Simulation summary

1. Ba2 P1 Pd6 Si1 in R-3m, No. 166, point defect P_i (q = 0), 30-atom supercell, elemental reference states: GGA-PBEsol formation energy 0.41 eV